Computed values

| Formula | Symmetry | Method | Result |
|---|---|---|---|
| As2CrCuSr | F222, No. 22 | r²SCAN | magnetization M 0.60 Bohr magnetons per atom |
| CuZn2Al | Pmmn | r2SCAN+rVV10 | formation energy -0.06 eV/atom |